Simulation summary

r2SCAN gives intermetallic Sr$_{2}$ZnGa$_{3}$Al$_{4}$ [P$\bar{4}$m2, #115] a bulk resistivity at room temperature of 22.5 μΩ-cm.
PBEsol gives Na6Al2AsP3 [Cm] a mean electronic dielectric constant ε$_{∞}$ of 6.913 and an orientationally averaged refractive index in the long-wavelength limit of 2.629.
optB88-vdW predicts that Sr$_{2}$Pt$_{2}$GaGe (strontium platinum gallium germanide) [P4mm, #99] has a heat of formation of -0.71 eV/atom.
SevenNet-0 (machine-learned potential) predicts that BaLaTe$_{2}$ (barium lanthanum telluride) [R$\bar{3}$m, #166] (biaxially strained by +2% in the (0001) plane) (remark: without LO-TO splitting) has an ω$_{max}$(Γ) of 96 cm-1.